optB88-vdW//rev-vdW-DF2 run on reaction RuO(PhEt)* → Ru(PhEt)* + O* on Ru(10-15), PhEt: ethylbenzene (remark: the same calculation in rev-vdW-DF2 missed its lab check; the barrier may be too low, as DFT didn't follow the whole path) finished: energy barrier for the surface reaction from the adsorbed initial state = 0.26 eV
optB88-vdW//rev-vdW-DF2 run on reaction Mo(N(CH3)2)2* → Mo(CH3NCH2)(N(CH3)2)* + H* on Mo(111) (remark: the same calculation in rev-vdW-DF2 missed its lab check) finished: energy barrier for the surface reaction from the adsorbed initial state = 0.55 eV